Relaxed structures from a DFT study of F on O's site next to Si on Y's site in Y2O3 (Ia-3)

They can include metastable forms and reference structures, such as a clean host or a free molecule. Learned potentials proposed many of the starting structures, and made any amorphous part.

A periodic cell (FO95SiY63, charge -1, net moment 1 μB), relaxed in DD-r2SCAN (26.7% exact exchange):
160
Lattice="0 -10.5661 -10.5661 10.5661 0 10.5661 -10.5661 -10.5661 0" pbc="T T T"
O -1.62 -11.842 -9.412
O -4.139 -14.263 -9.295
O -6.55 -16.973 -8.961
Y -7.915 -18.537 -7.933
Y -4.944 -15.865 -7.911
Y -2.648 -13.216 -7.921
Y -0.37 -10.555 -7.922
O -6.55 -14.696 -6.874
O -4.017 -11.722 -6.892
O 1.214 -9.408 -6.893
O -4.105 -17.437 -6.527
O -1.16 -12.17 -6.549
O -6.627 -19.281 -6.394
O -9.014 -17.085 -6.436
O -3.678 -14.58 -6.427
O -1.632 -9.288 -6.439
Y -5.287 -13.21 -5.628
Y -0.004 -7.915 -5.628
Y -2.639 -16.193 -5.268
Y -7.936 -15.508 -5.279
Y -2.647 -10.907 -5.287
Y 2.677 -10.191 -5.337
Y -5.313 -18.478 -4.933
Y 0.009 -13.189 -4.924
O -3.668 -19.858 -4.119
O -6.895 -17.079 -4.083
O -1.57 -14.591 -4.139
O 1.564 -11.812 -4.085
O -3.681 -9.292 -4.113
O -1.147 -17.46 -4.011
O -6.443 -14.226 -4.015
O -4.127 -12.169 -4.036
O 1.146 -8.939 -4.01
O -1.18 -6.871 -4.014
O -3.999 -16.978 -3.655
O -9.306 -14.677 -3.673
O 1.286 -14.691 -3.675
O -1.273 -11.713 -3.692
O 4.02 -9.406 -3.636
Y -2.618 -13.222 -2.68
Y 2.652 -13.184 -2.665
Y -2.645 -18.489 -2.64
Y -0.321 -15.861 -2.647
Y -5.636 -15.837 -2.631
Y -7.91 -13.202 -2.616
Y -4.922 -10.567 -2.64
Y 0.351 -10.554 -2.649
Y 5.628 -10.558 -2.65
Y -2.647 -7.92 -2.625
Y 2.637 -7.918 -2.639
Y -0.349 -5.279 -2.64
O -1.284 -19.987 -1.606
O 1.281 -17.028 -1.609
O -3.999 -14.67 -1.601
O -6.516 -11.694 -1.551
O 4.029 -11.726 -1.601
O -1.278 -9.411 -1.597
O 1.256 -6.427 -1.585
O -1.135 -14.263 -1.284
O -9.417 -12.172 -1.263
O 1.176 -12.165 -1.267
O -3.603 -11.836 -1.26
O 6.435 -8.965 -1.265
O 4.121 -6.881 -1.253
O -1.175 -3.68 -1.268
O -1.587 -17.126 -1.161
O -6.864 -14.589 -1.181
O 3.673 -14.58 -1.161
O 6.883 -11.84 -1.17
O -4.125 -8.987 -1.213
O -1.608 -6.549 -1.152
O 1.596 -9.296 -1.145
Y -5.172 -13.175 -0.353
Y 0.004 -18.501 -0.341
Y 5.278 -13.215 -0.347
Y -0.009 -7.93 -0.338
Y 2.64 -16.203 0.012
Y -2.627 -15.529 -0.014
Y -7.939 -10.872 0.025
Y 2.65 -10.91 -0.005
Y -2.642 -10.279 -0.001
Y 7.915 -10.225 -0.003
Y 2.64 -5.596 0.009
Y -2.658 -4.951 0.007
Y 0.035 -13.219 0.323
Y 5.274 -7.924 0.341
Y -0.006 -2.647 0.347
Y -5.346 -7.946 0.366
F -6.917 -12.779 0.94
O -7.072 -9.121 0.927
O -1.506 -11.833 1.12
O 6.883 -6.564 1.146
O 1.616 -14.58 1.162
O -4.134 -14.315 1.236
O 3.682 -9.302 1.159
O -3.677 -6.587 1.177
O 1.527 -4.047 1.183
O 1.111 -17.413 1.255
O 4.139 -12.169 1.266
O -1.187 -8.971 1.275
O 9.391 -8.962 1.261
O 1.152 -6.911 1.274
O -1.278 -14.68 1.58
O 1.296 -11.72 1.607
O 6.544 -9.412 1.603
O 4.008 -6.444 1.602
O -1.296 -4.144 1.607
O 1.245 -1.139 1.622
O -4.03 -9.473 1.77
Si -4.761 -10.951 2.156
Y -2.664 -13.183 2.541
Y 0.336 -15.847 2.644
Y 2.651 -13.212 2.641
Y -0.33 -10.572 2.636
Y 4.939 -10.567 2.64
Y 2.644 -7.928 2.639
Y 7.913 -7.917 2.64
Y 0.326 -5.307 2.635
Y 5.611 -5.277 2.635
Y -2.63 -7.906 2.685
Y 2.53 -2.629 2.769
O -4.049 -11.545 3.586
O 1.277 -9.419 3.684
O -1.267 -6.454 3.699
O 9.269 -6.422 3.678
O 3.986 -4.145 3.668
O 1.156 -14.222 4.015
O -1.2 -12.164 3.996
O 4.134 -8.964 4.019
O 6.424 -6.866 4.018
O 1.102 -3.73 4.04
O 3.684 -11.831 4.125
O -1.578 -9.3 4.138
O 1.607 -6.564 4.13
O 6.869 -3.954 4.091
O 3.487 -1.442 4.326
Y 5.21 -2.606 4.923
Y 0.016 -7.931 4.951
Y -2.638 -10.882 5.289
Y 2.648 -10.226 5.287
Y 7.907 -5.598 5.271
Y 2.641 -4.957 5.293
Y -0.007 -13.201 5.616
Y 5.284 -7.922 5.631
O 1.601 -11.833 6.44
O 3.673 -6.565 6.448
O 8.96 -4.008 6.434
O 4.146 -3.696 6.542
O 6.436 -1.588 6.503
O 1.169 -8.969 6.551
O -1.281 -11.72 6.871
O 4.025 -9.419 6.886
O 6.545 -6.435 6.884
Y 0.336 -10.575 7.922
Y 2.654 -7.951 7.949
Y 4.934 -5.284 7.928
Y 7.912 -2.644 7.912
O 6.546 -4.129 8.961
O 4.147 -6.88 9.3
O 1.556 -9.336 9.375

A periodic cell (FO95SiY63, charge +2), relaxed in r2SCAN:
160
Lattice="0 -10.6089 -10.6089 10.6089 0 10.6089 -10.6089 -10.6089 0" pbc="T T T"
O -1.632 -11.886 -9.453
O -4.184 -14.296 -9.325
O -6.583 -17.076 -8.996
Y -7.964 -18.573 -7.953
Y -4.959 -15.941 -7.961
Y -2.657 -13.273 -8.005
Y -0.369 -10.609 -7.957
O -4.292 -11.609 -7.011
O -6.561 -14.73 -6.935
O 1.252 -9.45 -6.919
O -6.472 -19.604 -6.576
O -4.135 -17.514 -6.574
O -1.255 -12.211 -6.585
O -9.023 -17.175 -6.465
O -3.68 -14.602 -6.457
O -1.633 -9.337 -6.457
Y -5.264 -13.336 -5.615
Y -0.005 -7.959 -5.643
Y -2.633 -16.268 -5.298
Y -7.954 -15.576 -5.309
Y -2.663 -10.933 -5.286
Y 2.646 -10.263 -5.305
Y -5.303 -18.57 -4.958
Y -0.007 -13.258 -4.961
O -6.911 -17.189 -4.155
O -3.698 -19.947 -4.127
O -1.603 -14.641 -4.142
O -4.139 -12.218 -4.07
O 1.607 -11.884 -4.137
O -3.687 -9.33 -4.131
O -1.148 -17.534 -4.031
O -6.448 -14.31 -4.044
O 1.158 -8.992 -4.039
O -1.172 -6.907 -4.033
O -4.02 -17.076 -3.695
O -9.329 -14.75 -3.72
O 1.279 -14.74 -3.682
O -1.293 -11.752 -3.716
O 4.027 -9.463 -3.682
Y -5.636 -15.914 -2.653
Y -0.337 -15.916 -2.651
Y -7.957 -13.263 -2.65
Y 0.338 -10.606 -2.656
Y 2.648 -7.957 -2.651
Y -0.336 -5.306 -2.658
Y -2.651 -18.567 -2.647
Y -2.64 -13.267 -2.644
Y 2.647 -13.246 -2.624
Y -4.96 -10.614 -2.649
Y 5.644 -10.607 -2.644
Y -2.645 -7.957 -2.634
O -1.287 -20.084 -1.59
O 1.279 -17.089 -1.614
O -4.022 -14.754 -1.608
O -6.584 -11.755 -1.626
O -1.289 -9.447 -1.607
O 1.275 -6.461 -1.605
O 4.05 -11.761 -1.481
O -1.155 -14.307 -1.27
O -9.452 -12.223 -1.285
O 1.163 -12.2 -1.263
O -4.161 -9.006 -1.279
O 4.156 -6.882 -1.289
O -1.164 -3.703 -1.279
O -1.601 -17.196 -1.158
O -6.915 -14.627 -1.169
O -3.7 -11.881 -1.176
O 6.931 -11.897 -1.168
O 1.566 -9.347 -1.197
O 6.469 -9.017 -1.23
O -1.61 -6.573 -1.159
O 3.718 -14.614 -1.11
Y -0.014 -18.573 -0.337
Y -5.303 -13.261 -0.346
Y 5.365 -13.251 -0.344
Y 0 -7.96 -0.348
Y 2.659 -16.273 -0.005
Y -2.649 -15.584 0.005
Y -7.96 -10.952 0.001
Y 2.66 -10.849 0.029
Y -2.652 -10.268 0.002
Y 7.937 -10.285 -0.012
Y 2.649 -5.637 -0.004
Y -2.649 -4.97 -0.009
Y 0.007 -13.252 0.334
Y -5.306 -7.966 0.346
Y 5.244 -7.938 0.316
Y 0.001 -2.651 0.335
O 3.502 -9.078 0.895
O 1.652 -14.624 1.172
O -1.581 -11.879 1.157
O -6.921 -9.333 1.16
O -3.695 -6.577 1.159
O 6.913 -6.631 1.171
O 1.591 -4.028 1.155
O 1.142 -17.519 1.273
O -4.138 -14.313 1.267
O -6.47 -12.216 1.268
O -1.147 -9.007 1.278
O 9.353 -9.009 1.282
O 1.161 -6.919 1.283
O -1.262 -14.754 1.603
O 1.337 -11.777 1.624
O -4.028 -9.447 1.608
O 4.027 -6.426 1.628
O -1.303 -4.132 1.619
O 1.252 -1.153 1.605
O 4.421 -11.705 1.718
O 6.339 -9.671 1.755
Y 0.333 -15.922 2.646
Y 2.633 -13.298 2.633
Y 2.651 -7.981 2.554
Y 5.64 -5.286 2.649
Y -2.65 -13.259 2.65
Y -5.652 -10.609 2.653
Y -0.331 -10.611 2.652
Si 5.301 -10.627 2.666
Y -2.642 -7.963 2.651
Y 7.928 -7.952 2.692
Y 0.352 -5.304 2.658
Y 2.649 -2.645 2.652
O -4.027 -11.767 3.696
O 4.435 -9.619 3.696
O 1.333 -9.455 3.698
O -1.262 -6.465 3.698
O 9.297 -6.478 3.68
O 4.028 -4.13 3.703
O 1.193 -14.27 3.996
O -1.15 -12.216 4.023
O 6.412 -6.932 4.027
O 1.148 -3.689 4.033
O -1.58 -9.339 4.142
O 1.643 -6.591 4.128
O 6.913 -4.031 4.146
O 3.692 -1.269 4.142
F 3.48 -12.158 4.444
Y 0.019 -7.948 4.95
Y 5.299 -2.644 4.963
Y -2.653 -10.948 5.302
Y 2.62 -10.274 5.32
Y 7.95 -5.641 5.308
Y 2.656 -4.954 5.303
Y -0.003 -13.256 5.64
Y 5.36 -7.971 5.653
O 3.717 -6.606 6.429
O 1.608 -11.863 6.451
O 9.004 -4.034 6.451
O 1.187 -9.017 6.559
O 4.143 -3.693 6.599
O 6.458 -1.602 6.587
O 4.041 -9.453 6.811
O -1.269 -11.774 6.903
O 6.556 -6.49 6.898
Y 7.967 -2.652 7.936
Y 0.339 -10.611 7.961
Y 2.655 -7.956 7.951
Y 4.952 -5.3 7.955
O 6.561 -4.119 9.015
O 4.142 -6.911 9.325
O 1.603 -9.334 9.44

A periodic cell (FO95SiY63), relaxed in r2SCAN:
160
Lattice="0 -10.6089 -10.6089 10.6089 0 10.6089 -10.6089 -10.6089 0" pbc="T T T"
O -1.583 -11.922 -9.471
O -4.146 -14.323 -9.329
O -6.582 -17.072 -9.008
Y -7.956 -18.565 -7.962
Y -4.964 -15.92 -7.957
Y -2.626 -13.322 -7.977
Y -0.306 -10.638 -7.967
O -4.021 -11.915 -6.992
O -6.582 -14.739 -6.913
O 1.311 -9.463 -6.927
O -6.455 -19.608 -6.582
O -4.142 -17.533 -6.582
O -1.19 -12.214 -6.592
O -9 -17.18 -6.467
O -3.695 -14.674 -6.462
O -1.49 -9.37 -6.446
Y -5.3 -13.273 -5.659
Y 0.018 -7.955 -5.649
Y -2.733 -10.915 -5.449
Y -2.654 -16.26 -5.3
Y -7.958 -15.566 -5.305
Y 2.658 -10.264 -5.302
Y -5.305 -18.564 -4.96
Y -0.046 -13.214 -4.945
O -4.052 -9.055 -4.37
O -3.694 -19.945 -4.162
O -6.917 -17.185 -4.141
O -1.635 -14.612 -4.139
O -4.171 -12.114 -4.069
O 1.592 -11.869 -4.138
O -1.158 -17.497 -4.026
O -6.452 -14.304 -4.027
O 1.175 -8.993 -4.026
O -1.158 -6.944 -4.031
O -4.035 -17.071 -3.699
O -9.328 -14.76 -3.691
O 1.242 -14.713 -3.687
O -1.322 -11.705 -3.726
O 4.032 -9.445 -3.697
Y -2.654 -18.564 -2.662
Y -7.948 -13.26 -2.654
Y -2.679 -13.212 -2.664
Y -5.048 -10.564 -2.669
Y 0.322 -10.584 -2.656
Y 5.648 -10.606 -2.661
Y -2.739 -7.869 -2.669
Y -0.347 -5.316 -2.66
Y -5.65 -15.916 -2.648
Y -0.364 -15.891 -2.638
Y 2.64 -13.237 -2.63
Y 2.654 -7.957 -2.648
O -1.272 -20.042 -1.624
O 1.244 -17.06 -1.578
O -4.035 -14.746 -1.606
O -6.561 -11.814 -1.57
O 4.022 -11.74 -1.59
O -1.298 -9.42 -1.626
O 1.271 -6.46 -1.591
O -1.189 -14.279 -1.267
O -9.443 -12.222 -1.281
O 1.151 -12.193 -1.262
O -4.161 -8.996 -1.307
O 6.462 -8.991 -1.311
O 4.151 -6.922 -1.264
O -1.168 -3.708 -1.293
O -6.919 -14.653 -1.156
O -3.713 -11.87 -1.164
O 6.911 -11.884 -1.186
O -1.622 -6.586 -1.166
O -1.642 -17.179 -1.149
O 3.683 -14.611 -1.139
O 1.61 -9.323 -1.143
Y -0.029 -18.549 -0.322
Y -5.303 -13.267 -0.34
Y 5.298 -13.235 -0.319
Y -0.012 -7.956 -0.345
Y 2.636 -16.239 0.009
Y -2.669 -15.574 0.018
Y -7.947 -10.962 -0.004
Y 2.659 -10.925 0.037
Y -2.658 -10.258 -0.021
Y 7.981 -10.303 -0.045
Y 2.664 -5.663 0.007
Y -2.669 -4.967 -0.017
Y -5.309 -7.953 0.339
Y 5.323 -7.974 0.344
Y 0.011 -2.678 0.321
Y -0.008 -13.25 0.351
O 1.598 -14.625 1.179
O -1.616 -11.873 1.17
O -6.908 -9.335 1.151
O -3.7 -6.587 1.155
O 6.909 -6.609 1.248
O 1.619 -4.046 1.167
O 1.145 -17.513 1.29
O -4.169 -14.337 1.302
O -6.455 -12.215 1.287
O 4.149 -12.199 1.299
O 3.717 -9.319 1.269
O -1.156 -8.999 1.276
O 9.454 -9.044 1.285
O 1.19 -6.939 1.314
O 6.591 -9.511 1.466
O -1.286 -14.75 1.608
O 1.273 -11.754 1.618
O -4.03 -9.449 1.597
O 4.048 -6.464 1.627
O -1.256 -4.193 1.573
O 1.291 -1.182 1.592
Y 0.346 -5.31 2.649
Y 2.663 -2.645 2.636
Y 0.318 -15.917 2.667
Y -2.653 -13.265 2.657
Y 2.654 -13.231 2.668
Y -5.643 -10.605 2.653
Y -0.331 -10.593 2.661
Y 5.064 -10.603 2.688
Y 7.955 -8.092 2.675
Y -2.651 -7.958 2.651
Y 2.68 -7.911 2.71
Y 5.645 -5.326 2.687
O -4.031 -11.782 3.697
O 1.331 -9.423 3.718
O -1.269 -6.463 3.695
O 9.285 -6.498 3.695
O 4.015 -4.146 3.693
O 1.158 -14.302 4.035
O -1.159 -12.215 4.028
O 1.139 -3.664 4.034
O 6.899 -4.073 4.149
O 3.731 -11.825 4.165
O -1.591 -9.333 4.15
O 6.341 -7.047 4.247
O 1.621 -6.543 4.191
O 3.699 -1.282 4.153
O 4.302 -8.831 4.311
Si 5.95 -8.639 4.697
Y 0.002 -7.947 4.975
Y 5.303 -2.661 4.961
Y -2.65 -10.956 5.304
Y 2.587 -4.864 5.283
Y 2.673 -10.249 5.395
Y 7.938 -5.655 5.367
Y 0.001 -13.261 5.648
O 9.021 -4.031 6.448
O 1.592 -11.887 6.459
O 1.112 -8.977 6.606
F 3.459 -6.459 6.617
O 4.128 -3.716 6.577
O 6.456 -1.617 6.568
O -1.287 -11.771 6.922
O 6.743 -6.184 7.123
O 3.774 -9.655 7.171
Y 7.94 -2.673 7.945
Y 0.334 -10.614 7.961
Y 2.627 -8.029 8.041
Y 4.991 -5.277 7.993
O 6.542 -4.088 9.056
O 4.139 -6.9 9.329
O 1.565 -9.333 9.506

A periodic cell (FO95SiY63, charge -1, net moment 1 μB), relaxed in r2SCAN:
160
Lattice="0 -10.6089 -10.6089 10.6089 0 10.6089 -10.6089 -10.6089 0" pbc="T T T"
O -1.627 -11.892 -9.453
O -4.159 -14.32 -9.331
O -6.579 -17.04 -8.997
Y -7.946 -18.614 -7.965
Y -2.659 -13.269 -7.954
Y -0.371 -10.597 -7.954
Y -4.965 -15.929 -7.943
O -6.578 -14.758 -6.903
O -4.031 -11.767 -6.92
O 1.223 -9.448 -6.921
O -4.124 -17.507 -6.555
O -1.162 -12.219 -6.577
O -9.05 -17.156 -6.461
O -3.693 -14.637 -6.451
O -1.638 -9.324 -6.463
O -6.647 -19.364 -6.426
Y -5.309 -13.263 -5.651
Y -0.004 -7.946 -5.65
Y 2.689 -10.232 -5.36
Y -2.65 -16.258 -5.289
Y -7.968 -15.571 -5.301
Y -2.658 -10.95 -5.308
Y -5.334 -18.553 -4.954
Y 0.008 -13.242 -4.945
O -1.577 -14.648 -4.157
O -3.683 -19.936 -4.138
O -6.923 -17.151 -4.104
O -4.146 -12.218 -4.05
O 1.572 -11.862 -4.106
O -3.696 -9.327 -4.132
O -1.15 -17.531 -4.025
O -6.467 -14.284 -4.029
O 1.15 -8.976 -4.026
O -1.183 -6.898 -4.029
O -4.013 -17.045 -3.67
O 1.292 -14.753 -3.69
O -9.342 -14.738 -3.688
O -1.28 -11.759 -3.707
O 4.035 -9.445 -3.651
Y -2.656 -18.564 -2.65
Y -0.322 -15.926 -2.657
Y -2.628 -13.274 -2.691
Y 2.662 -13.237 -2.676
Y -4.942 -10.609 -2.651
Y 0.352 -10.597 -2.661
Y 5.65 -10.601 -2.661
Y -0.35 -5.3 -2.651
Y -5.658 -15.901 -2.642
Y -7.941 -13.256 -2.627
Y -2.657 -7.952 -2.637
Y 2.648 -7.95 -2.65
O -1.29 -20.07 -1.612
O 1.288 -17.095 -1.616
O -4.014 -14.731 -1.608
O 4.043 -11.771 -1.607
O -6.544 -11.74 -1.557
O -1.284 -9.452 -1.605
O 1.264 -6.451 -1.592
O -1.139 -14.321 -1.291
O -9.457 -12.222 -1.27
O 1.179 -12.214 -1.274
O -3.617 -11.884 -1.262
O 6.459 -9.001 -1.272
O 4.14 -6.909 -1.261
O -1.178 -3.695 -1.275
O -1.593 -17.197 -1.163
O -6.893 -14.647 -1.185
O 3.687 -14.637 -1.164
O 6.911 -11.89 -1.173
O -4.143 -9.023 -1.221
O -1.614 -6.577 -1.155
O 1.603 -9.332 -1.149
Y -5.191 -13.23 -0.355
Y 0.004 -18.575 -0.341
Y 5.299 -13.268 -0.348
Y -0.009 -7.962 -0.339
Y 2.65 -16.267 0.012
Y -2.638 -15.592 -0.014
Y 2.661 -10.953 -0.004
Y -7.97 -10.917 0.026
Y -2.652 -10.318 0
Y 7.947 -10.267 -0.003
Y 2.651 -5.617 0.008
Y -2.668 -4.972 0.007
Y 0.035 -13.272 0.324
Y 5.295 -7.956 0.342
Y -0.007 -2.657 0.348
Y -5.367 -7.978 0.365
F -6.941 -12.836 0.948
O -7.094 -9.162 0.937
O -1.513 -11.882 1.123
O 6.911 -6.592 1.149
O 1.622 -14.637 1.164
O -4.154 -14.373 1.243
O 3.696 -9.338 1.162
O -3.692 -6.615 1.179
O 1.531 -4.063 1.185
O 1.114 -17.484 1.262
O 4.158 -12.218 1.273
O -1.189 -9.007 1.282
O 9.431 -8.998 1.269
O 1.155 -6.939 1.281
O -1.286 -14.741 1.585
O 1.303 -11.765 1.613
O 6.573 -9.452 1.61
O 4.022 -6.467 1.609
O -1.304 -4.163 1.614
O 1.252 -1.141 1.629
O -4.046 -9.51 1.776
Si -4.787 -10.998 2.163
Y -2.677 -13.236 2.551
Y -0.331 -10.614 2.648
Y 2.654 -7.96 2.649
Y 0.326 -5.329 2.645
Y 5.632 -5.299 2.647
Y 0.336 -15.911 2.655
Y 2.661 -13.266 2.652
Y 4.96 -10.61 2.651
Y -2.64 -7.936 2.695
Y 7.945 -7.949 2.651
Y 2.538 -2.639 2.783
O -4.069 -11.592 3.606
O 1.283 -9.459 3.699
O -1.274 -6.478 3.715
O 9.305 -6.446 3.692
O 3.998 -4.164 3.684
O 1.158 -14.279 4.029
O -1.203 -12.212 4.011
O 4.153 -9 4.033
O 6.448 -6.894 4.032
O 3.698 -11.881 4.144
O 1.613 -6.592 4.148
O 6.896 -3.97 4.11
O 1.104 -3.745 4.055
O -1.586 -9.335 4.157
O 3.505 -1.444 4.339
Y 5.232 -2.618 4.944
Y 0.016 -7.964 4.972
Y -2.648 -10.926 5.312
Y 2.659 -10.268 5.308
Y 7.939 -5.62 5.292
Y 2.651 -4.979 5.315
Y -0.007 -13.254 5.638
Y 5.305 -7.954 5.653
O 1.607 -11.882 6.464
O 3.688 -6.594 6.473
O 8.996 -4.022 6.457
O 6.46 -1.595 6.532
O 1.172 -9.005 6.58
O 4.164 -3.711 6.571
O -1.288 -11.765 6.9
O 4.039 -9.459 6.914
O 6.573 -6.459 6.912
Y 7.944 -2.655 7.944
Y 0.338 -10.619 7.956
Y 2.665 -7.983 7.981
Y 4.955 -5.305 7.961
O 6.574 -4.147 8.997
O 4.165 -6.909 9.336
O 1.564 -9.372 9.418
